Computed values

[LAK on r²SCAN geometries] amorphous-phase InGaZnO4, Zn atom (bonded to 4 O; 3.51 Å from the defect) at an O vacancy holding two H (charge 0; as two H on metals; the missing O was bonded to 2 Ga and 1 Zn; nearest metals Ga at 1.9 Å, Zn at 2.1 Å, Ga at 2.5 Å, Ga at 3.1 Å and Zn at 3.4 Å) (remark: such values missed their lab check; a learned potential made the glass): quadrupole coupling C_Q of ⁶⁷Zn = -19.0 MHz
[CCSD(T)//ωB97X-D3(BJ)] reaction NiCl(g) → Ni(g) + Cl(g) (remark: not checked against measurements): bond dissociation energy at 0 K = 3.79 eV
[one-shot HSE06 on r²SCAN+rVV10 orbitals and geometries] Pca2_1 Hf0.5Zr0.5O2 (101) slab in vacuum (8 cation layers), polarization along c, alternating Hf and Zr planes, 2 F⁻ adsorbed on the positive surface and as many O replaced by F on the negative surface per 37 Å² cell (remark: not checked against measurements; it may have no barrier to the lower form; only metastable; the k-mesh can miss a band edge): electron affinity (from the bulk band edge, polarization's positive face) = 1.17 eV, electron affinity (from the bulk band edge, polarization's negative face) = 2.32 eV
[scalar-relativistic Hartree-Fock] an isolated pair of neutral Nb and Sb atoms, lowest electronic state found, relative to the separate atoms (remark: not checked against measurements): interaction energy (1.4 Å apart) = 54.88 eV, interaction energy (1.5 Å apart) = 37.34 eV, interaction energy (1.6 Å apart) = 25.35 eV, interaction energy (1.8 Å apart) = 11.60 eV, interaction energy (2 Å apart) = 5.131 eV, interaction energy (2.2 Å apart) = 1.806 eV
[PBE0-D3(BJ)] gas-phase reaction AlMe2(NHiPr) → AlHMe2 + HN=CMe2 (remark: not checked against measurements; the saddle lies below the separated products): activation enthalpy at 298 K (one step) = 127.6 kJ/mol, activation entropy at 298 K and 1 bar (one step) = -15 J/(mol K)
[DFT-r2SCAN] amorphous InGaZnO_x (In/Ga/Zn molar ratio 1/2/1), Ga atom (bonded to 4 O; to 5 O without the defect; 3.60 Å from the defect) at interstitial H (charge -1; as a hydroxyl; nearest metals Zn at 2.5 Å, Zn at 2.5 Å, Zn at 2.5 Å, Ga at 3.2 Å and Ga at 3.2 Å) (remark: not checked against measurements; a learned potential made the glass; metals trap two of the electrons, and in HSE06 such forms are almost never as stable as charge +1; includes a lasting rearrangement of the glass; without the cell's charged background, about 0.2 eV higher per unit of positive charge; with the core hole its sign may differ): initial-state Ga 1s binding-energy shift (relative to its element's mean in the defect-free film) = 0.60 eV, initial-state Ga 1s binding-energy shift (relative to the same atom without the defect) = 0.13 eV
[RPBE on rescaled PBEsol geometries] NiSi2, densely packed step exposing a triangular microfacet (step B) on the (111) facet, fluorite structure, unreconstructed, terrace ending in a whole Si-Ni-Si layer, one layer high, from the vicinal (553) surface with terraces 14.3 Å wide, third lowest-energy edge termination in PBEsol at midway chemical potentials, whose least coordinated atom is Si with 4 neighbours, with 1 more Si atom per period than the crystal and its terraces would have (remark: the same calculation in r2SCAN+rVV10 missed its lab check): step formation energy per period (chemical potentials midway between the pure elements' limits) = 859 meV, step formation energy per length (chemical potentials midway between the pure elements' limits) = 221.7 meV/Å, step formation energy per period (Ni-rich, at pure Ni's chemical potential) = 1093 meV, step formation energy per period (Si-rich, at pure Si's chemical potential) = 624 meV
[PBE0-D3(BJ)//ωB97X-D3(BJ)] gas-phase dissociation GaMe(nBu) → GaMe + nBu (remark: not checked against measurements): bond dissociation energy at 0 K = 1.27 eV
[r²SCAN-D4/SMD//B3LYP-D4] hydrolytic Si–N scission by H3O⁺(aq) in SiH(NH2)2-NHSiH3 (H-rich nitride/polysilazane cluster model), 1 M etchant, 3 more waters treated explicitly, associative channel (remark: this method missed its lab check; in ωB97M-V/SMD it lies below a neighboring minimum, so is no barrier from that side): Gibbs energy of the second transition state relative to the separated reactants (H transfer, 25 °C) = -27.7 kJ/mol, Gibbs energy of the third transition state relative to the separated reactants (2 H transfers, 25 °C) = -24.5 kJ/mol
[r²SCAN-D4//ωB97X-D3(BJ)] the gas-phase ion-pair formation e⁻ + CH2Br → CHBr⁺ + H⁻ + e⁻ (remark: not checked against measurements): thermochemical threshold energy at 0 K = 12.67 eV
[ωB97X-D3(BJ)] gaseous WFCl2⁻, quintet, anion of: dichlorofluorotungsten (remark: a ground state's spin is unsure): harmonic wavenumber (mode 1 of 6 in ascending order) = 62 cm-1, harmonic wavenumber (mode 2 of 6 in ascending order) = 79 cm-1, harmonic wavenumber (mode 3 of 6 in ascending order) = 168 cm-1, harmonic wavenumber (mode 4 of 6 in ascending order) = 302 cm-1, harmonic wavenumber (mode 5 of 6 in ascending order) = 319 cm-1, harmonic wavenumber (mode 6 of 6 in ascending order) = 546 cm-1
[DFT (LDA)] Gd-substituted wurtzite GaN (25% cation-site substitution), σ = 0, single SQS configuration, Ga36Gd12N48 (remark: not checked against measurements): longitudinal sound speed along c at open circuit = 6.25 km/s
[RPBE] Ru self-diffusion along the coincidence interface of Ru(0001) with TiN(001), periodic interface cell with 16:11 surface cells, 4.3° between the lattices, TiN strain 3.1% × -0.2% (remark: the same calculation in r2SCAN missed its lab check; an idealized interface): formation energy of the Ru vacancy = 0.44 eV, formation energy of the Ru self-interstitial = 3.47 eV
[DFT-PBEsol] Pca2₁ HfO2 with an uncompensated oxygen-vacancy concentration of 1.56% of the O sublattice, epitaxial (001) film, in-plane biaxial strain of +2%, Hf32O63 supercell (remark: not checked against measurements): mean static permittivity (at fixed strain) = 24.7, static permittivity normal to the film (at fixed strain) = 24.2, mean optical permittivity = 5.33, static permittivity along the long axis a (at fixed strain) = 21.6, static permittivity along b (at fixed strain) = 28.4, static permittivity along the polar axis c (at fixed strain) = 24.2
[r²SCAN+rVV10] (0001) face of beta-Si3N4 carrying 6.0 NH2 sites and 6.0 NH sites per nm², band of the Si-N stretch of NH2 bonded to Si (mixed with the motion of the slab's own bonds; one mode per cell) at the reacting site after the step N-H* + SiMe3(NMe2) → N-SiMe2(NMe2)* + CH4, in-plane cell area of 1.5 nm² (remark: not checked against measurements; the product may have lower forms): infrared intensity (per cell, field normal to the surface) = 24 km/mol
[scalar-relativistic Hartree-Fock] single gas-phase pair of neutral Ne and Cu atoms, lowest potential curve found, separated-atom asymptote set to zero (remark: not checked against measurements): interaction energy (0.15 Å apart) = 9819.5 eV, interaction energy (0.2 Å apart) = 5582.8 eV, interaction energy (0.25 Å apart) = 3523.9 eV, interaction energy (0.3 Å apart) = 2371.7 eV, interaction energy (0.35 Å apart) = 1590.6 eV, interaction energy (0.4 Å apart) = 1091.8 eV
[ωB97M-V/SMD//B3LYP-D4] first transition state in the aqueous cleavage of the Si-O bond of Si(OH)2-O in the ring Si(OH)2O(Si(OH)2O)3 (a cluster model of SiO2) by HF2⁻, 3 further explicit waters, etchant at 1 mol/L, associative path; at this point: Si-F forms and H transfer: Si-O Wiberg bond order (bond to the leaving group) = 0.71, intrinsic atomic orbital charge on the central Si = 1.93 e, intrinsic atomic orbital charge on the leaving O = -1.02 e, Si-F Wiberg bond order (forming bond) = 0.20
[DFT-r2SCAN] amorphous In-Ga oxide (In:Ga = 2:1), O atom (bonded to 3 In and 1 Ga; 3.51 Å from the defect) at an O vacancy holding one H (charge +1; as H on metal; the missing O was bonded to 2 In and 1 Ga; nearest metals In at 2.0 Å, In at 2.1 Å, Ga at 2.8 Å, In at 3.1 Å and Ga at 3.2 Å) (remark: such values missed their lab check; a learned potential made the glass; includes a lasting rearrangement of the glass): quadrupole coupling C_Q of ¹⁷O = -3.05 MHz, field-gradient asymmetry η = 0.45
[PBEsol on HSE06 geometries] GaN, nearest-neighbor H_i–Fe_Ga pair, charge +1, spin 5/2, about C3v symmetry, nucleus: Ga with 4 N at 1.90 to 2.01 Å and 1 Fe at 2.65 Å, 2.65 Å from the atom with the most spin, mean of 3 alike (remark: the sign means little, as η is near 1): quadrupole coupling eQVzz/h of ⁶⁹Ga = -23.9 MHz
[DFT-r2SCAN] amorphous oxide of In and Ga in the atomic ratio 3:1, O atom (bonded to 3 In; 3.53 Å from the defect) at an O vacancy holding one H (charge -1; as H on metal; the missing O was bonded to 1 In and 2 Ga; nearest metals Ga at 1.7 Å, Ga at 1.9 Å, In at 2.0 Å, In at 3.2 Å and Ga at 3.2 Å) (remark: not checked against measurements; a learned potential made the glass; it may ionize in a larger cell; metals trap two of the electrons, and in HSE06 such forms are almost never as stable as charge +1; without the cell's charged background, about 0.2 eV higher per unit of positive charge; with the core hole its sign may differ): initial-state O 1s binding-energy shift (relative to its element's mean in the defect-free film) = -0.71 eV, initial-state O 1s binding-energy shift (relative to the same atom without the defect) = -0.23 eV
[PBEsol on r²SCAN geometries] AlSb (F-43m), slip by 1/2[1-10] on (111), in the shuffle set, under 3% tensile strain along the plane's normal, counting the work against that constant stress (remark: not checked against measurements): unstable stacking fault energy (relaxed only along the normal) = 837 mJ/m²
[optB88-vdW//rev-vdW-DF2] CH2NH2(ads) → CH2(ads) + NH2(ads) on mixed-terminated (Al/Ir) IrAl(110) (remark: the same calculation in rev-vdW-DF2 missed its lab check): activation barrier from the adsorbed reactant = 1.16 eV
[r²SCAN-D4//ωB97X-D3(BJ)] gas-phase DEA reaction TiCl(NH2)2 + e⁻ → Ti(NH2)2 + Cl⁻ (remark: not checked against measurements): thermochemical threshold energy at 0 K = 1.55 eV
[PBEsol ΔSCF on r²SCAN+rVV10 geometries] uncovered, distorted (100) face of TaN in its cubic phase, F atom (in F2S; bonded to S; one of 2 alike) of reacted SF6 (split into F2S (on Ta) and 4 × F (on Ta)), adsorbate coverage of 0.65 per nm² (remark: not checked against measurements; the thin slab distorts; the surface is metastable, as it has a lower form; the slab is probably too thin, so it may be 0.4 eV off; other products may be lower): core-level F 1s binding-energy shift (relative to F bonded to S in gaseous SF6, after adding the adsorbate-free surface's work function) = -5.28 eV
[DFT-r2SCAN] amorphous oxide of In and Ga in the atomic ratio 1:1, Ga atom (bonded to 5 O; 3.19 Å from the defect) at an O vacancy holding two H (charge 0; as two H on metals; the missing O was bonded to 2 In and 1 Ga; nearest metals Ga at 1.9 Å, In at 2.1 Å, In at 2.2 Å, Ga at 3.6 Å and In at 3.7 Å) (remark: such values missed their lab check; a learned potential made the glass): quadrupole coupling C_Q of ⁷¹Ga = 10.3 MHz, field-gradient asymmetry η = 0.41
[HSE06 on r²SCAN+rVV10 geometries] 180-degree domain wall lying in (010) in ferroelectric Pca21 HfO2, Pbca-type wall configuration (polar layers in register, tetragonal pattern reversed) at a biaxial strain of +2% across the polar axis (remark: not checked against measurements): wall energy = 37.2 mJ/m², barrier for the whole wall to move one step (with oxygen crossing the cation plane) = 297.0 mJ/m²
[DFT-r2SCAN] wurtzite GaN with Li on 2.08% of the cation sites and Hf on 4.17% of the cation sites, stress-free, one quasi-random Ga45Hf2LiN48 cell, single domain (remark: the same calculation in r2SCAN+rVV10 missed its lab check): piezoelectric constant d33 = 3.2 pm/V, piezoelectric constant d31 = -1.6 pm/V, piezoelectric constant d15 = -3.0 pm/V, piezoelectric constant d33,f of a clamped film (along c) = 2.37 pm/V
[ωB97M-V//ωB97X-D3(BJ)] gas-phase dissociative ionization e⁻ + SiCl2(OMe) → SiCl(OMe) + Cl⁺ + 2 e⁻ (remark: not checked against measurements): thermochemical threshold energy at 0 K = 15.54 eV
[r²SCAN+rVV10] Si(111), with one F on each top Si atom, etch step (*Si)SiF3 + F(g) → *Si• + SiF4(g) (F• breaking the last Si-Si back bond; once the site has reacted with 2 F2), 1.15 nm² cell (remark: not checked against measurements; an adsorbed atom starts beneath the surface): reaction energy (from the separated reactants to the separated products) = -4.75 eV
[r²SCAN+rVV10 on rescaled rev-vdW-DF2 geometries] Ta_Zr in ZrSi2(021) (Si-terminated, site depth 4.3 Å), axes c < a < b (remark: the same calculation in rev-vdW-DF2 missed its lab check on pure metals): substitution energy (Ta taken from solid Ta, Zr returned to solid Zr) = 1.11 eV, segregation energy (from the like site 4.6 Å deep, negative if this site is favored) = -0.01 eV
[r²SCAN+rVV10] single Pt adatom on 4H-SiC(0001), with one H on each top Si atom, including reactive configurations with the surface (remark: this method missed its lab check; it reacts with the surface, and a lower structure may well be missing): binding energy against the free atom (positive if bound) = 4.27 eV
[harmonic transition-state theory on rev-vdW-DF2] AlHCl2(a) → AlCl2(a) + H(a) on the Ni(111) facet (remark: this method missed its lab check on barriers; the saddle is mainly another motion than the bond's breaking): log10 of the forward rate constant in s⁻¹ (200 °C) = 11.3, log10 of the forward rate constant in s⁻¹ (300 °C) = 11.6, log10 of the forward rate constant in s⁻¹ (400 °C) = 11.8, log10 of the backward rate constant in s⁻¹ (300 °C, per site at unit coverages) = 4.3, log10 of the reaction probability per collision from the gas (300 °C) = 0.0